## cleavage of the Si–H bond in Si(SiH3)3-H (Si cluster model) by aqueous OH⁻, no extra explicit H2O, [etchant] = 1 M, associative mechanism
B3LYP-D4/C-PCM results
remark: this method missed its lab check; with so few waters the barrier may be far off
G(top) − G(bottom) at 25 °C for the two points that set the ωB97M-V barrier: 48.4 kJ/mol

## Si–Si bond scission by aqueous OH⁻ in Si(OH)3-Si(SiH3)(GeH3)2 (SiGe cluster model), associative pathway, 3 additional explicit waters, etchant concentration 1 mol/L
B3LYP-D4/C-PCM results
remark: this method missed its lab check
G(top) − G(bottom) at 25 °C for the two points that set the ωB97M-V barrier: 67.1 kJ/mol

## aqueous cleavage of the Si-O bond of Si(OH)-O at a corner of the cube Si8O12, whose other corners bear H (a cluster model of SiO2) by HF, associative pathway, 3 additional explicit waters, etchant concentration 1 mol/L
B3LYP-D4/C-PCM results
remark: this method missed its lab check
G(top) − G(bottom) at 25 °C for the two points that set the ωB97M-V barrier: 68.0 kJ/mol

## the aqueous cleavage of the Si-O bond of Si(OH)2F-OSi(OH)3 (a cluster model of SiO2) by acid hydrolysis with H3O⁺, 6 further explicit waters, etchant at 1 mol/L, associative path
B3LYP-D4/C-PCM results
remark: this method missed its lab check; probably too high, as the hydronium must stay beside the bond
G(top) − G(bottom) at 25 °C for the two points that set the ωB97M-V barrier: 48.4 kJ/mol

## the aqueous cleavage of the Si-N bond of Si(NHSiH3)3-NH2 (a cluster model of silicon nitride) by NH3, 3 further explicit waters, etchant at 1 mol/L, associative path
B3LYP-D4/C-PCM results
remark: this method missed its lab check; ωB97M-V's Si-N barriers are far below those from measured etch rates
G(top) − G(bottom) at 25 °C for the two points that set the ωB97M-V barrier: 84.0 kJ/mol

## the aqueous cleavage of the Si-C bond of Si(OH)3-CH2F (a cluster model of a low-k film, as made or after a plasma) by HF2⁻, 3 further explicit waters, etchant at 1 mol/L, associative path
B3LYP-D4/C-PCM results
remark: this method missed its lab check; B3LYP-D4 and ωB97M-V disagree, so the saddle may be misplaced
G(top) − G(bottom) at 25 °C for the two points that set the ωB97M-V barrier: 161.7 kJ/mol

## neutral aqueous hydrolysis of SiH2(GeH3)–GeH3 (a cluster mimicking SiGe) at the Si–Ge bond, 4 additional explicit water molecules, pure water, direct pathway without an adduct
B3LYP-D4/C-PCM results
remark: this method missed its lab check; ωB97M-V's barriers for Ge and SiGe are far above those from measured etch rates
G(top) − G(bottom) at 25 °C for the two points that set the ωB97M-V barrier: 132.1 kJ/mol

## the aqueous oxidation of the Si-H bond of Si(OH)3-H by H2O2 with NH3, 3 further explicit waters, etchant at 1 mol/L, its parts already together, multistep oxidation
B3LYP-D4/C-PCM results
remark: this method missed its lab check
G(top) − G(bottom) at 25 °C for the two points that set the ωB97M-V barrier: 66.5 kJ/mol

## Si-H bond cleavage in Si(SiH3)(SnH3)(OH)-H (a cluster model of SiGeSn) by F⁻ in aqueous solution, associative pathway, 3 additional explicit waters, etchant concentration 1 mol/L
B3LYP-D4/C-PCM results
remark: this method missed its lab check
G(top) − G(bottom) at 25 °C for the two points that set the ωB97M-V barrier: 95.9 kJ/mol

## peroxyacetic acid/HF oxidation of the Si-H bond in the SiGe cluster model SiH2(GeH3)-H, in water, microsolvated by 3 additional waters, 1 M etchant with its components preassociated, oxidation via a stepwise route
B3LYP-D4/C-PCM results
remark: this method missed its lab check
G(top) − G(bottom) at 25 °C for the two points that set the ωB97M-V barrier: 125.6 kJ/mol

## aqueous cleavage of the Si-Si bond of Si(OH)3-SiH2PH2 (a cluster model of phosphorus-doped silicon) by HF2⁻, associative pathway, 3 additional explicit waters, etchant concentration 1 mol/L
B3LYP-D4/C-PCM results
remark: this method missed its lab check
G(top) − G(bottom) at 25 °C for the two points that set the ωB97M-V barrier: 77.3 kJ/mol

## reaction in water in which H2O2, acting with HF, oxidizes the Ge–Si bond of GeH(SiH3)2-SiH3 (a molecular model of SiGe), microsolvated by 3 additional waters, 1 M etchant with its components preassociated, oxidation via a stepwise route
B3LYP-D4/C-PCM results
remark: this method missed its lab check; ωB97M-V's barriers for Ge and SiGe are far above those from measured etch rates
G(top) − G(bottom) at 25 °C for the two points that set the ωB97M-V barrier: 121.9 kJ/mol

## attack by H2O2, with retention of its O–O bond, that ruptures the Hf–O bond of a HfF3-OHf(OH)3 cluster representing HfO2 in aqueous medium, 3 additional explicit water molecules, 1 M etchant, pathway in which the metal first binds the incoming group
B3LYP-D4/C-PCM results
remark: this method missed its lab check; the metal has fewer neighbors than in many solids, so may react far more easily than its film; the metal may hold too few waters; ωB97M-V's barriers on metals are below measured ones; forms with a further bridge, which can be much lower, were left out
G(top) − G(bottom) at 25 °C for the two points that set the ωB97M-V barrier: 54.7 kJ/mol

## the aqueous oxidation of the Si-P bond of SiH2(OH)-PH2 (a cluster model of phosphorus-doped silicon) by H2O2 with HF, 3 further explicit waters, etchant at 1 mol/L, its parts already together, multistep oxidation
B3LYP-D4/C-PCM results
remark: this method missed its lab check
G(top) − G(bottom) at 25 °C for the two points that set the ωB97M-V barrier: 75.8 kJ/mol

## Si-Si bond of SiH-Si at a corner of an H-terminated ten-atom silicon cluster (a (111) surface model), oxidized by H2O2 in the presence of NH3 in water, microsolvated by 3 additional waters, 1 M etchant with its components preassociated, oxidation via a stepwise route
B3LYP-D4/C-PCM results
remark: this method missed its lab check
G(top) − G(bottom) at 25 °C for the two points that set the ωB97M-V barrier: 86.4 kJ/mol

## Si-Br hydrolysis of Si(SiH3)3-Br by H2O (halogen-etched Si cluster model, aqueous), associative mechanism, in pure water, 6 extra water molecules treated explicitly
B3LYP-D4/C-PCM results
remark: this method missed its lab check; rough, as its top isn't a saddle
G(top) − G(bottom) at 25 °C for the two points that set the ωB97M-V barrier: 32.5 kJ/mol

## aqueous oxidation of the Si-H bond of SiH2(CH3)-H (a cluster model of hydrogen-rich SiC or SiCO) by peracetic acid, with 3 extra water molecules treated explicitly, 1 mol L⁻¹ etchant, oxidation via a multistep mechanism
B3LYP-D4/C-PCM results
remark: this method missed its lab check
G(top) − G(bottom) at 25 °C for the two points that set the ωB97M-V barrier: 134.2 kJ/mol

## the aqueous cleavage of the Ge-F bond of Ge(OH)3-F by HF with H3O⁺, 3 further explicit waters, etchant at 1 mol/L, its parts already together, associative path
B3LYP-D4/C-PCM results
remark: this method missed its lab check
G(top) − G(bottom) at 25 °C for the two points that set the ωB97M-V barrier: 29.0 kJ/mol

## cleavage of the Ta–O bond by aqueous F⁻ in the TaO(OH)2-OTaO(OH)2 cluster model of Ta2O5, 1 further explicit water, 1 mol/L etchant, metal-first pathway (the new group binds the metal first)
B3LYP-D4/C-PCM results
remark: this method missed its lab check; the metal has fewer neighbors than in many solids, so may react far more easily than its film; the metal may hold too few waters; with so few waters the barrier may be far off; ωB97M-V's barriers on metals are below measured ones; forms with a further bridge, which can be much lower, were left out
G(top) − G(bottom) at 25 °C for the two points that set the ωB97M-V barrier: 38.9 kJ/mol

## Si–O bond cleavage in Si(OH)3-OSi(OH)3 (a cluster model of SiO2) by HF in aqueous solution, microsolvated with 1 extra H2O, 1 mol·L⁻¹ etchant, associative (via adduct)
B3LYP-D4/C-PCM results
remark: this method missed its lab check
G(top) − G(bottom) at 25 °C for the two points that set the ωB97M-V barrier: 75.3 kJ/mol

## hydrolytic cleavage of the silicon–germanium bond of the SiGe model compound SiH2(OH)-GeH3 by H3O⁺ in aqueous acid, 3 more waters included explicitly, 1 mol dm⁻³ etchant, proceeds directly with no adduct
B3LYP-D4/C-PCM results
remark: this method missed its lab check; probably too high, as the hydronium must stay beside the bond; ωB97M-V's barriers for Ge and SiGe are far above those from measured etch rates
G(top) − G(bottom) at 25 °C for the two points that set the ωB97M-V barrier: 137.4 kJ/mol

## the aqueous cleavage of the Ge-Ge bond of Ge(SiH3)2(OH)-GeH3 (a cluster model of SiGe) by HF2⁻, 3 further explicit waters, etchant at 1 mol/L, direct path with no adduct
B3LYP-D4/C-PCM results
remark: this method missed its lab check; ωB97M-V's barriers for Ge and SiGe are far above those from measured etch rates
G(top) − G(bottom) at 25 °C for the two points that set the ωB97M-V barrier: 134.5 kJ/mol

## aqueous H2O attack on the Si-O bond of the Si(CH2Cl)(CH3)2-OSiH3 cluster (silylated oxide or low-k film model), associative mechanism, in pure water, 3 extra water molecules treated explicitly
B3LYP-D4/C-PCM results
remark: this method missed its lab check
G(top) − G(bottom) at 25 °C for the two points that set the ωB97M-V barrier: 146.1 kJ/mol

## aqueous cleavage of the Si-Si bond of Si(OH)3-SiH2BH3⁻ (a cluster model of boron-doped silicon) by water, associative mechanism, in pure water, 3 extra water molecules treated explicitly
B3LYP-D4/C-PCM results
remark: this method missed its lab check
G(top) − G(bottom) at 25 °C for the two points that set the ωB97M-V barrier: 170.2 kJ/mol

## F⁻/NH4⁺ attack on the Si–N bond of Si(OSiH3)(NH2)2–NHSiH3 (SiON cluster model) in water, microsolvated by 3 additional H2O, c(preassociated etchant) = 1 mol/L, associative path
B3LYP-D4/C-PCM results
remark: this method missed its lab check; probably overstates the barrier, as another protonated group would leave first; ωB97M-V's Si-N barriers are far below those from measured etch rates
G(top) − G(bottom) at 25 °C for the two points that set the ωB97M-V barrier: 46.7 kJ/mol

## cleavage of the Si–Ge bond by aqueous HF2⁻ in the Si(GeH3)(OH)F-GeH3 cluster model of SiGe, associative pathway, 3 additional explicit waters, etchant concentration 1 mol/L
B3LYP-D4/C-PCM results
remark: this method missed its lab check; the vibrations don't confirm a saddle; ωB97M-V's barriers for Ge and SiGe are far above those from measured etch rates
G(top) − G(bottom) at 25 °C for the two points that set the ωB97M-V barrier: 58.2 kJ/mol

## hydrolysis of the Si–O bond of Si(OH)3-OH in aqueous solution, associative path, 1 extra explicit water, pure water
B3LYP-D4/C-PCM results
remark: this method missed its lab check
G(top) − G(bottom) at 25 °C for the two points that set the ωB97M-V barrier: 111.0 kJ/mol

## H2O2-mediated oxidation of the Si-Si bond of Si(OH)3-Si(OH)3 (cluster model for Si) in water, with 3 extra water molecules treated explicitly, 1 mol L⁻¹ etchant, oxidation via a multistep mechanism
B3LYP-D4/C-PCM results
remark: this method missed its lab check
G(top) − G(bottom) at 25 °C for the two points that set the ωB97M-V barrier: 73.6 kJ/mol

## the aqueous cleavage of the Si-H bond of Si(SiH3)2F-H (a cluster model of silicon) by water (helped by H3PO4), 3 further explicit waters, etchant at 1 mol/L, associative path
B3LYP-D4/C-PCM results
remark: this method missed its lab check
G(top) − G(bottom) at 25 °C for the two points that set the ωB97M-V barrier: 91.0 kJ/mol

## cleavage of the Si–O bond by aqueous H2F3⁻ in the Si(OH)2F-OSi(OH)3 cluster model of SiO2, associative pathway, 3 additional explicit waters, etchant concentration 1 mol/L
B3LYP-D4/C-PCM results
remark: this method missed its lab check
G(top) − G(bottom) at 25 °C for the two points that set the ωB97M-V barrier: 51.3 kJ/mol

## the aqueous cleavage of the Si-O bond of Si(OH)3-OAs(OH)2 (a cluster model of arsenic-doped oxide) by HF with HCl, 3 further explicit waters, etchant at 1 mol/L, its parts already together, associative path
B3LYP-D4/C-PCM results
remark: this method missed its lab check
G(top) − G(bottom) at 25 °C for the two points that set the ωB97M-V barrier: 36.3 kJ/mol

## Si–Si bond breaking by F⁻ attack on SiH(SiH3)2-SiH3 in water (cluster model for Si), associative pathway, 2 additional explicit waters, etchant concentration 1 mol/L
B3LYP-D4/C-PCM results
remark: this method missed its lab check
G(top) − G(bottom) at 25 °C for the two points that set the ωB97M-V barrier: 122.8 kJ/mol